Computed values

With RPBE on rescaled rev-vdW-DF2 geometries, we obtain for O diffusion toward the bulk at the Pd(100) surface (1.6 × 10¹⁴ O atoms/cm², migration from the most favorable site no deeper than 2.15 Å to the most favorable one 2.15–4.3 Å deep) (remark: not checked against measurements; not the effective barrier, as the route passes a lower minimum that would trap the atom) a transition-state energy relative to the initial state, excluding zero-point energy of 1.25 eV. With r2SCAN+rVV10 on rescaled rev-vdW-DF2 geometries, we obtain for outward C diffusion at Al-terminated θ-CuAl2(001) (carbon at 1.4 atoms/nm², resurfacing from the most favorable site at most 2.15 Å deep to the most favorable surface site) (remark: not checked against measurements; a lower minimum on the inner side makes the barrier from there higher; the highest saddle may be that of a move along the surface; not the effective barrier, as the route passes a lower minimum that would trap the atom) a transition-state energy relative to the initial state, excluding zero-point energy of 0.77 eV. Calculations on inward diffusion of Cl at the Si-terminated tetragonal MoSi2(112) surface (1.2 Cl atoms/nm², from its most stable site up to 2.15 Å deep to that 2.15 to 4.3 Å deep) with rev-vdW-DF2 (remark: not checked against measurements; a host atom moved far off its site; metastable, as a structure with a displaced host atom lies over 1 eV lower; the saddle leads to a state with a displaced host atom; not the effective barrier, as the route passes a lower minimum that would trap the atom) yield a transition-state energy relative to the initial state, excluding zero-point energy of 1.09 eV. Calculations on O migration (outward) at Mo3Si(110) (Si termination) (most weakly bound atom of a 10.3 atoms/nm² O adlayer (7 per cell), the rest remaining adsorbed, from its most stable site at a depth of 2.15–4.3 Å to its most stable subsurface site within 2.15 Å of the surface) with rev-vdW-DF2 (remark: not checked against measurements; not the effective barrier, as the route passes a lower minimum that would trap the atom) yield a transition-state energy relative to the initial state, excluding zero-point energy of 0.32 eV. With RPBE on rescaled rev-vdW-DF2 geometries, we obtain for inward diffusion of F at the Ru/Si-terminated CsCl-type RuSi(110) surface (the most weakly bound atom of an adsorbed layer of 9.6 F atoms/nm² (7 per cell), with the others left on the surface, from its most stable site up to 2.15 Å deep to that 2.15 to 4.3 Å deep) (remark: not checked against measurements; a host atom moved far off its site; metastable, as a structure with a displaced host atom lies over 1 eV lower; the saddle leads to a state with a displaced host atom; not the effective barrier, as the route passes a lower minimum that would trap the atom) a transition-state energy relative to the initial state, excluding zero-point energy of 0.16 eV. With BEEF-vdW on rescaled rev-vdW-DF2 geometries, we obtain for migration of the N atom deeper into Al3Ti at its Al-terminated (110) surface (10.0 at./nm² of adsorbed N (7 per simulation cell), weakest-bound atom migrating from the shallower (≤ 2.15 Å) to the deeper (2.15–5 Å) subsurface region, most stable site in each, others as surface spectators) (remark: not checked against measurements; the layer reconstructs the surface, and other reconstructions may be lower; a whole plane shifted sideways, so it may depend on the slab's size; metastable, as a structure with a displaced host atom lies lower; the saddle leads to a state with a displaced host atom; not the effective barrier, as the route passes a lower minimum that would trap the atom) a transition-state energy relative to the initial state, excluding zero-point energy of 1.57 eV. With r2SCAN+rVV10 on rescaled rev-vdW-DF2 geometries, we obtain for nitrogen outdiffusion at the iridium (100) surface (nitrogen at 1.7 atoms/nm², resurfacing from the most favorable site at most 2.15 Å deep to the most favorable surface site) (remark: not checked against measurements; the real surface reconstructs, unlike this one; not the effective barrier, as the route passes a lower minimum that would trap the atom) a transition-state energy relative to the initial state, excluding zero-point energy of 0.24 eV. Calculations on Cl diffusion toward the surface at the Si-terminated (021) face of C49-phase TiSi2 (axes a < c < b, 1.2 Cl atoms/nm², from its most stable site up to 2.37 Å deep to that on the surface) with BEEF-vdW on rescaled rev-vdW-DF2 geometries (remark: not checked against measurements; the real surface would probably be partly covered by its own adatoms; metastable, as a structure with a displaced host atom lies over 1 eV lower; the saddle leads to a state with a displaced host atom; not the effective barrier, as the route passes a lower minimum that would trap the atom) yield a transition-state energy relative to the initial state, excluding zero-point energy of 0.03 eV.